Calculated properties

We ran scalar-relativistic r²SCAN on an isolated pair of neutral Ar and La atoms (lowest electronic state found, spin-unrestricted) and found that its expectation value of S² (0.6 Å apart) is 0.75, its expectation value of S² (0.7 Å apart) is 0.76, its expectation value of S² (0.8 Å apart) is 0.79, its expectation value of S² (0.9 Å apart) is 0.76, its expectation value of S² (1 Å apart) is 3.76 and its expectation value of S² (1.1 Å apart) is 8.76.
We ran r²SCAN on Hf$_{0.5}$Zr$_{0.5}$O$_2$ (Pca2₁) doped with Sn at 6.25% of the cation sublattice ((001) film, biaxial strain ε = 0%, one quasi-random cation arrangement in a Hf$_{15}$Zr$_{15}$Sn$_2$O$_{64}$ cell) (remark: not checked against measurements) and found that its lattice constant a is 5.275 Å, its lattice constant b is 5.047 Å and its lattice constant c is 5.081 Å.
When wz-Al$_{0.75}$Sc$_{0.25}$N with Hf and compensating vacancies on 6.25% and 2.08% of the cation lattice sites, respectively ((0001)-oriented film at -3% biaxial strain, single Al$_{32}$Sc$_{12}$Hf$_3$N$_{48}$ special quasirandom structure, monodomain) is calculated with r²SCAN+rVV10 (remark: not checked against measurements), the piezoelectric constant e33 is 1.87 C/m², the piezoelectric constant e31 is -0.78 C/m², the piezoelectric constant e15 is -0.46 C/m² and the piezoelectric constant e31,f of a clamped film is -1.71 C/m².
We ran LAK + Boltzmann transport with a constant mean free path on LuIr3B2 [P6/mmm] (r2SCAN structure) (remark: the same calculation in r2SCAN missed its lab check; the mean Hall coefficient's sign depends on the scattering that is assumed; so anisotropic that a polycrystal's value can lie far from the mean) and found that its ordinary weak-field Hall coefficient at 295 K (negative if electron-like) (field along a) is 2.16 ×10⁻¹⁰ m³/C, its ordinary weak-field Hall coefficient at 295 K (negative if electron-like) (field along c) is -4.27 ×10⁻¹⁰ m³/C and its ordinary weak-field Hall coefficient at 295 K (negative if electron-like) (averaged over directions) is 0.019 ×10⁻¹⁰ m³/C.
We ran optB88-vdW//rev-vdW-DF2 on the decomposition of MoOCl$_4$* to MoOCl$_3$* + Cl* over silicon-terminated tetragonal MoSi$_2$(112) with preadsorbed molybdenum (19.4 atoms/nm²) (simulation cell of 1.24 nm² in the surface plane) (remark: the same calculation in rev-vdW-DF2 missed its lab check on clean surfaces' barriers; the saddle has no imaginary mode on a rigid slab; an earlier saddle may be higher; the top lies below the separated reactants or products) and found that its energy of the transition state relative to the gas-phase reactant is -7.75 eV.
When interstitial Si in 3C-SiC [F-43m] (3C polytype, charge +1, spin 1/2, about Cs symmetry, nucleus: C with 4 Si at 1.75 to 1.93 Å, 1.75 Å from the atom with the most spin) is calculated with r²SCAN on HSE06 geometries (remark: this charge is never the stable one; the state is in doubt; in a test radical the isotropic part was over 25% off the all-electron value), the isotropic ¹³C hyperfine coupling a is 15.5 MHz and the axial ¹³C hyperfine coupling b (A∥ = a + 2b) is 2.85 MHz.
When substitutional Ti at the Co site 0.7 Å below the Si-terminated CoSi$_2$(111) surface is calculated with rev-vdW-DF2 (remark: this method missed its lab check on pure metals; the thin clean slab is slightly more stable with its upper planes slid), the substitution energy (Ti taken from solid Ti, Co returned to ferromagnetic solid Co) is 0.91 eV.
When a Ga atom (bonded to 4 O; 2.98 Å from the defect) at an O vacancy (charge 0; the missing O was bonded to 2 Ga and 1 Zn; nearest metals Ga at 1.6 Å, Ga at 1.8 Å, Zn at 2.5 Å, Ga at 3.0 Å and Ga at 3.3 Å) in amorphous Ga-Zn oxide (Ga:Zn = 5:1) is calculated with r²SCAN (remark: such values missed their lab check; a learned potential made the glass; the sign means little, as η is near 1), the quadrupole coupling C_Q of ⁷¹Ga is -15.5 MHz and the field-gradient asymmetry η is 0.90.
We ran ωB97M-V without VV10//ωB97X-D3(BJ) on gaseous SiF3(Me-amd) (name: (N,N'-dimethylacetamidinato)trifluorosilane) (remark: not checked against measurements) and found that its mean static electronic polarizability is 12.9 Å³.
We ran r²SCAN+rVV10 on SiMe4 adsorbed on β-Si3N4(0001) with 6.0 NH2 and 6.0 NH per nm² (associative (non-dissociative) adsorption at 0.67 nm⁻²) and found that its shortest nonbonded distance from adsorbate H to surface H is 2.33 Å.
We ran optB88-vdW//rev-vdW-DF2 on the loss of one H atom from adsorbed CH$_2$OH to the Al/Ni-terminated NiAl(110) surface, leaving CHOH* and H* (remark: the same calculation in rev-vdW-DF2 missed its lab check) and found that its activation barrier from the adsorbed reactant is 0.82 eV.
We ran r²SCAN-D4//ωB97X-D3(BJ) on the reaction GeFCl$_2$(g) → GeFCl(g) + Cl(g) (remark: not checked against measurements) and found that its bond dissociation energy at 0 K is 2.01 eV.
We ran transition-state theory on ωB97M-V//r²SCAN+rVV10 on the reaction O-H* + SiHCl3 → O-SiHCl2* + HCl on amorphous SiO$_2$ surface with an OH density of 4.1 nm⁻² (A = 1.45 nm², P = 10 Pa) (remark: not checked against measurements; one patch of a glass that a learned potential made; the reference surface relaxed to a lower form; the slab has a lower form) and found that its Arrhenius activation energy of desorption of the gaseous product (250 °C) is 0.30 eV and its log10 of the rate constant of desorption of the gaseous product in s⁻¹ (250 °C) is 12.6.
When V_O near the a-SiO$_2$/a-InGaZnO$_4$ interface, model 2 (0.4 Å into the amorphous SiO2 from interface 1, total charge +2, reaction: H in the O vacancy + H on a nearby anion → the vacancy + H2) is calculated with r²SCAN + transition-state theory with a kT/h prefactor (remark: one path at one site in one model; no saddle lies above both ends; not checked against measurements), the log10 of the zero-point-corrected forward rate per second (at 125 °C) is -7.9 and the log10 of the zero-point-corrected forward rate per second (at 400 °C) is 0.8.
We ran ωB97M-V/SMD//B3LYP-D4 on the aqueous cleavage of the Si-O bond of Si(OH)-O at a corner of the prism Si6O9, on the edge between its two triangles, whose other corners bear H (a cluster model of SiO2) by HF (3 additional explicit water molecules, 1 M etchant, associative mechanism) (remark: this method missed its lab check) and found that its electronic energy of the product complex relative to the separated reactants is -45.9 kJ/mol.
When tetragonal (P42/nmc) Hf0.5Zr0.5O2 with Y on 6.25% of the cation sites and Ta on 6.25% of the cation sites (clamped to the polar phase's (001) plane at -2% biaxial strain, in its own lowest orientation, one quasi-random Hf14Zr14Y2Ta2O64 cell) is calculated with r²SCAN+rVV10, the effective coordination number of Y is 7.7, the mean bond length of Y is 2.301 Å, the effective coordination number of Hf is 6.6, the mean bond length of Hf is 2.130 Å, the effective coordination number of Zr is 6.7 and the mean bond length of Zr is 2.148 Å.
We ran RPBE//rev-vdW-DF2 on dissociation of adsorbed CO$_2$ into CO* and O* on Al-terminated RuAl(100) and found that its activation barrier from the adsorbed reactant is 0.79 eV and its energy of the transition state relative to the gas-phase reactant is -0.11 eV.
When the reaction HfCp(OMe)3 → C8H13HfO3* + H* (by C-H scission; HfCp(OMe)3 = (cyclopentadienyl)trimethoxohafnium) at a full inhibitor layer of acetic acid (bound by AcOH → C2H3O2* + ½ H2; 7.6 per nm²), less one molecule per cell, on clean Ru(0001) surface (lateral cell area: 1.57 nm²) is calculated with r²SCAN+rVV10 (remark: not checked against measurements), the transition-state energy (relative to the separated reactants) is 0.68 eV, the activation barrier (from the adsorbed state) is 1.55 eV, the shift of the transition-state energy by the inhibitor (inhibited less uninhibited surface, each at its best site) is 3.16 eV and the reaction energy (from the separated reactants to the adsorbed products) is 0.23 eV.
When the gas-phase reaction GeH2I2 → GeHI2 + H is calculated with CCSD(T)//PBE0-D3(BJ), the bond dissociation enthalpy at 298 K is 324.5 kJ/mol.
We ran r²SCAN+rVV10 on the 180° domain wall on the (21-30) plane in wurtzite Zn$_{0.583}$Mg$_{0.417}$O (IDB* model, kink interval 2½ cells, step mechanism: kink motion, random configurations: 1, sites: 216) and found that its lattice constant a (of a single domain) is 3.243 Å and its lattice constant c (of a single domain) is 5.145 Å.
When Ru randomly substituted for Si in RuSi (ruthenium monosilicide) [Pm-3m, cubic] (defect-to-lattice-site ratio 6.1:100, corresponding to 12% of the silicon positions) is calculated with GGA-PBEsol, the typical distance from Si to the nearest Si is 2.86 Å, the typical distance from Si to the nearest Ru is 2.44 Å and the typical distance from Ru to the nearest Ru is 2.68 Å.
We ran rev-vdW-DF2 on the reaction Si2H6* → 2 SiH3* on Ir(111) precovered with 7.8 Si per nm² (1.03 nm² cell) and found that its Si-Si distance in the transition state (breaking bond) is 2.50 Å, its magnitude of the transition state's imaginary frequency (rigid slab) is 197 cm-1, its net Bader charge on the adsorbate in the transition state is 0.09 e and its zero-point correction to the forward barrier is -0.01 eV.
When the gas-phase reaction ZrI4 + H2O → ZrI3(OH) + HI is calculated with r²SCAN-D4//PBE0-D3(BJ) (remark: not checked against measurements), the reaction enthalpy at 298 K is 3.9 kJ/mol.
We ran ωB97M-V//ωB97X-D3(BJ) on the formation of the HfCl$_3$⁺/Br⁻ ion pair in electron collisions with free HfCl$_3$Br molecules (remark: not checked against measurements) and found that its thermochemical threshold energy at 0 K is 9.00 eV.